First-principles data

With r2SCAN, we obtain for an In atom (neighbours O at 2.09, 2.12, 2.17, 2.22, 2.24 and 2.32 Å; nearest metal Ga at 3.21 Å; 3.74 Å from the defect) at an O vacancy holding one H (charge 0; as H on metal; the missing O was bonded to 1 In and 2 Ga; nearest metals In at 1.9 Å, Ga at 2.0 Å, Ga at 2.3 Å, Ga at 3.2 Å and Ga at 3.6 Å) in amorphous ternary oxide containing indium and gallium in a mole ratio of 1 to 5 (remark: not checked against measurements; a learned potential made the glass; this method's Ga and In couplings were 30 to 70% too small in two measured radicals; the isotropic part lacks core polarization; this form is never the stable one in HSE06) an A_iso(¹¹⁵In) of -22.6 MHz, a ¹¹⁵In A-tensor principal value (smallest by absolute value) of -22.2 MHz, a principal value of A(¹¹⁵In) with the second-largest magnitude of -22.5 MHz and a strongest principal hyperfine coupling to the indium-115 nucleus of -23.1 MHz.
Calculations on an In atom (neighbours O at 2.04, 2.06, 2.13, 2.18 and 2.31 Å; nearest metal Ga at 2.92 Å; 4.5 Å from the defect) at an O vacancy (charge +1; the missing O was bonded to 1 In and 3 Zn; nearest metals In at 2.1 Å, Zn at 2.1 Å, Zn at 2.4 Å, Zn at 3.0 Å and Zn at 3.1 Å) in amorphous InGaZnO₄ with a low mass density of 4.75 g cm⁻³ with r2SCAN (remark: not checked against measurements; a learned potential made the glass; it may ionize in a larger cell; this method's Ga and In couplings were 30 to 70% too small in two measured radicals; the isotropic part lacks core polarization; this form is never the stable one in HSE06) yield an A_iso(¹¹⁵In) of 262 MHz, a ¹¹⁵In A-tensor principal value (smallest by absolute value) of 258 MHz, a principal value of A(¹¹⁵In) with the second-largest magnitude of 258 MHz and a strongest principal hyperfine coupling to the indium-115 nucleus of 269 MHz.
With LAK on r²SCAN geometries, we obtain for an In atom (neighbours O at 2.08, 2.09, 2.22 and 2.27 Å; nearest metal Zn at 2.97 Å; 1.92 Å from the defect) with the most spin in its sphere at an O vacancy holding one H (charge 0; as H on metal; the missing O was bonded to 1 In and 3 Zn; nearest metals In at 1.9 Å, Zn at 1.9 Å, In at 2.4 Å, In at 2.6 Å and Zn at 3.2 Å) in amorphous In-Zn oxide (In:Zn = 1:2) (remark: not checked against measurements; a learned potential made the glass; it may ionize in a larger cell; the isotropic part lacks core polarization; this form is never the stable one in HSE06) an A_iso(¹¹⁵In) of 1737 MHz, a ¹¹⁵In A-tensor principal value (smallest by absolute value) of 1682 MHz, a principal value of A(¹¹⁵In) with the second-largest magnitude of 1690 MHz and a strongest principal hyperfine coupling to the indium-115 nucleus of 1839 MHz.
Calculations on an In atom (neighbours O at 2.09, 2.11, 2.13, 2.17, 2.40 and 2.55 Å; nearest metal Zn at 2.80 Å; 4.37 Å from the defect) at an O vacancy (charge +1; the missing O was bonded to 1 In, 1 Ga and 1 Zn; nearest metals In at 2.2 Å, Ga at 2.5 Å, Zn at 2.6 Å, Zn at 2.7 Å and In at 3.4 Å) in non-crystalline In–Ga–Zn oxide with [In]:[Ga]:[Zn] = 3:2:1 with HSE06 on r²SCAN geometries (remark: not checked against measurements; a learned potential made the glass; it may ionize in a larger cell; this method's Ga and In couplings were 30 to 70% too small in two measured radicals; the isotropic part lacks core polarization; this form is never the stable one in HSE06) yield an A_iso(¹¹⁵In) of 292 MHz, a ¹¹⁵In A-tensor principal value (smallest by absolute value) of 291 MHz, a principal value of A(¹¹⁵In) with the second-largest magnitude of 291 MHz and a strongest principal hyperfine coupling to the indium-115 nucleus of 293 MHz.